Calculated properties

Compound; Space group; Method; Remark; Result
CaBi3O6; R-3, no. 148; HSE06 with spin–orbit coupling; -; "intrinsic charge-carrier density (ni, 300 K) 2e+21 cm⁻³; intrinsic charge-carrier density (ni, 600 K) 2e+21 cm⁻³; intrinsic charge-carrier density (ni, 900 K) 2e+21 cm⁻³"
AgGaGeSe4; I-4, no. 82; r2SCAN with spin–orbit coupling; -; intrinsic charge-carrier density (ni, 900 K) 4.3e+15 cm⁻³
hexagonal perovskite BaNiO3; -; r2SCAN+U with spin–orbit coupling; -; intrinsic charge-carrier density (ni, 900 K) 1.1e+16 cm⁻³
ZrS3; Cmcm, no. 63; r2SCAN with spin–orbit coupling; The undoped crystal's own electrons and holes change the coefficient by 10 μV/K or more up to 10¹⁸ per cm³ at 900 K, and the second set's often at heavier doping and lower temperature too. Those values hang on the gap, and on giving electrons and holes the same relaxation time. r2SCAN usually makes a gap too narrow. HSE06 gives these bands a gap of 1.82 eV; intrinsic charge-carrier density (ni, 900 K) 8.6e+16 cm⁻³
stannite Cu2CdSnS4; -; r2SCAN with spin–orbit coupling; The undoped crystal's own electrons and holes change the coefficient by 10 μV/K or more up to 10¹⁸ per cm³ at 300 K, up to 10¹⁹ at 600 K and up to 10²⁰ at 900 K, and the second set's often at heavier doping and lower temperature too. Those values, of which some even have their sign reversed, hang on the gap, and on giving electrons and holes the same relaxation time. r2SCAN usually makes a gap too narrow. HSE06 gives these bands a gap of 1.07 eV; "intrinsic charge-carrier density (ni, 300 K) 2.8e+16 cm⁻³; intrinsic charge-carrier density (ni, 600 K) 1.4e+18 cm⁻³; intrinsic charge-carrier density (ni, 900 K) 7.1e+18 cm⁻³"
metacinnabar (HgS); -; r2SCAN with spin–orbit coupling; The undoped crystal's own electrons and holes change the coefficient by 10 μV/K or more up to 10¹⁹ per cm³ at 300 K, up to 10²⁰ at 600 K and up to 10²⁰ at 900 K, and the second set's often at heavier doping and lower temperature too. Those values, of which some even have their sign reversed, hang on the gap, and on giving electrons and holes the same relaxation time. r2SCAN usually makes a gap too narrow. HSE06 gives these bands a gap of 0.37 eV; "intrinsic charge-carrier density (ni, 300 K) 1.6e+18 cm⁻³; intrinsic charge-carrier density (ni, 600 K) 6.5e+18 cm⁻³; intrinsic charge-carrier density (ni, 900 K) 1.5e+19 cm⁻³"
alpha-LaS2; P2_1/c, no. 14; HSE06 with spin–orbit coupling; -; intrinsic charge-carrier density (ni, 900 K) 2e+16 cm⁻³
Ba2Ag2HfSe5; C2/m, no. 12; HSE06 with spin–orbit coupling; -; "intrinsic charge-carrier density (ni, 600 K) 8.7e+15 cm⁻³; intrinsic charge-carrier density (ni, 900 K) 2.8e+17 cm⁻³"
Zn2TeSe; I-42d, no. 122; r2SCAN with spin–orbit coupling; -; intrinsic charge-carrier density (ni, 900 K) 7.4e+14 cm⁻³
Bi4Te3S3; R3m, no. 160; HSE06 with spin–orbit coupling; -; "intrinsic charge-carrier density (ni, 300 K) 2e+18 cm⁻³; intrinsic charge-carrier density (ni, 600 K) 1.1e+19 cm⁻³; intrinsic charge-carrier density (ni, 900 K) 2.7e+19 cm⁻³"
CuInZrSe2S; Cmcm, no. 63; HSE06 with spin–orbit coupling; -; "intrinsic charge-carrier density (ni, 600 K) 2.4e+16 cm⁻³; intrinsic charge-carrier density (ni, 900 K) 7.3e+17 cm⁻³"
WMo3S8; P-6m2, no. 187; r2SCAN with spin–orbit coupling; The undoped crystal's own electrons and holes change the coefficient by 10 μV/K or more up to 10¹⁸ per cm³ at 900 K, and the second set's often at heavier doping and lower temperature too. Those values hang on the gap, and on giving electrons and holes the same relaxation time. r2SCAN usually makes a gap too narrow; "intrinsic charge-carrier density (ni, 600 K) 9.3e+15 cm⁻³; intrinsic charge-carrier density (ni, 900 K) 4.2e+17 cm⁻³"
Ru2NbAl; Fm-3m, no. 225; r2SCAN with spin–orbit coupling; The undoped crystal's own electrons and holes change the coefficient by 10 μV/K or more up to 10²⁰ per cm³ at 300 K, up to 10²⁰ at 600 K and up to 10²⁰ at 900 K, and the second set's often at heavier doping and lower temperature too. Those values hang on the overlap, and on giving electrons and holes the same relaxation time. HSE06 gives these bands a gap of 0.19 eV; "intrinsic charge-carrier density (ni, 300 K) 8.2e+19 cm⁻³; intrinsic charge-carrier density (ni, 600 K) 1.1e+20 cm⁻³; intrinsic charge-carrier density (ni, 900 K) 1.6e+20 cm⁻³"
Ca4Sb2Te; I-42d, no. 122; r2SCAN with spin–orbit coupling; -; intrinsic charge-carrier density (ni, 900 K) 3.5e+16 cm⁻³
VRuAs; F-43m, no. 216; HSE06 with spin–orbit coupling; -; "intrinsic charge-carrier density (ni, 600 K) 8.7e+15 cm⁻³; intrinsic charge-carrier density (ni, 900 K) 5.9e+17 cm⁻³"
RuSbP; Pmn2_1, no. 31; HSE06 with spin–orbit coupling; -; "intrinsic charge-carrier density (ni, 300 K) 1.7e+14 cm⁻³; intrinsic charge-carrier density (ni, 600 K) 2.1e+17 cm⁻³; intrinsic charge-carrier density (ni, 900 K) 3.3e+18 cm⁻³"
ScIr3B4; P63/m; HSE06 with spin–orbit coupling; -; "intrinsic charge-carrier density (ni, 300 K) 3.3e+20 cm⁻³; intrinsic charge-carrier density (ni, 600 K) 3.9e+20 cm⁻³; intrinsic charge-carrier density (ni, 900 K) 5e+20 cm⁻³"
BaYCuTe2S; Cmcm, no. 63; r2SCAN with spin–orbit coupling; The undoped crystal's own electrons and holes change the coefficient by 10 μV/K or more up to 10¹⁹ per cm³ at 900 K, and the second set's often at heavier doping and lower temperature too. Those values hang on the gap, and on giving electrons and holes the same relaxation time. r2SCAN usually makes a gap too narrow. HSE06 gives these bands a gap of 1.06 eV; "intrinsic charge-carrier density (ni, 600 K) 4.2e+16 cm⁻³; intrinsic charge-carrier density (ni, 900 K) 8.1e+17 cm⁻³"
beta-BaZn2As2; -; HSE06 with spin–orbit coupling; -; "intrinsic charge-carrier density (ni, 300 K) 2.7e+16 cm⁻³; intrinsic charge-carrier density (ni, 600 K) 1.2e+18 cm⁻³; intrinsic charge-carrier density (ni, 900 K) 5.7e+18 cm⁻³"
Cs2Pd3S4; Fmmm; r2SCAN with spin–orbit coupling; The undoped crystal's own electrons and holes change the coefficient by 10 μV/K or more up to 10¹⁸ per cm³ at 900 K, and the second set's often at heavier doping and lower temperature too. Those values hang on the gap, and on giving electrons and holes the same relaxation time. r2SCAN usually makes a gap too narrow. HSE06 gives these bands a gap of 2.35 eV; intrinsic charge-carrier density (ni, 900 K) 9.7e+16 cm⁻³
Sr2GeTe2S2; P21/m; HSE06 with spin–orbit coupling; -; "intrinsic charge-carrier density (ni, 600 K) 2e+15 cm⁻³; intrinsic charge-carrier density (ni, 900 K) 1e+17 cm⁻³"
ScRh3C; Pm-3m; r2SCAN with spin–orbit coupling; The undoped crystal's own electrons and holes change the coefficient by 10 μV/K or more up to 10²⁰ per cm³ at 300 K, up to 10²¹ at 600 K and up to 10²¹ at 900 K, and the second set's often at heavier doping and lower temperature too. Those values hang on the overlap, and on giving electrons and holes the same relaxation time. r2SCAN can close a real gap. HSE06 gives these bands no gap; "intrinsic charge-carrier density (ni, 300 K) 1.4e+20 cm⁻³; intrinsic charge-carrier density (ni, 600 K) 2.8e+20 cm⁻³; intrinsic charge-carrier density (ni, 900 K) 4.9e+20 cm⁻³"
BaCaMgTe3; Cmcm; r2SCAN with spin–orbit coupling; -; intrinsic charge-carrier density (ni, 900 K) 1.9e+15 cm⁻³
BaMg2Si2; I4/mmm, no. 139; HSE06 with spin–orbit coupling; -; "intrinsic charge-carrier density (ni, 300 K) 3.6e+20 cm⁻³; intrinsic charge-carrier density (ni, 600 K) 3.9e+20 cm⁻³; intrinsic charge-carrier density (ni, 900 K) 4.6e+20 cm⁻³"